At the r2SCAN+rVV10 level, a full inhibitor layer of benzoic acid (bound by PhCOOH + OH* → C7H5O2* + H2O) on methylated amorphous SiO2 (a model of SiOCH), with 2.8 Si-CH3 and 1.4 OH per nm² (1.45 nm² cell, 0.7 molecules per nm²) (remark: another form might fill its gaps; one patch of a glass that a learned potential made; the slab may have a lower form; this layer may not form) shows a mean length of the O-Si bonds to the surface of 1.66 Å, a mean Bader charge of a molecule's largest adsorbed fragment of -0.84 e and a change in the cell's dipole moment from the uninhibited surface (positive if its positive end points outward) of 0.35 e Å.